hydroxylated α-cristobalite SiO$_{2}$(101) (single silanols, 4.9 OH/nm²), band of the O-C stretch of CH3 bonded to O (mixed with the Hf-O stretch of O bonded to C and Hf; the highest in wavenumber of 3 such; one mode per cell) at the reacting site before the step O-Hf(OMe)3* + H2O → O-Hf(OH)(OMe)2* + MeOH (earlier: Hf(OMe)4 monomer binds at O-H and loses OMe as MeOH), 1.6 nm² cell | rev-vdW-DF2 (remark: not checked against measurements) | out-of-plane IR intensity per cell 150 km/mol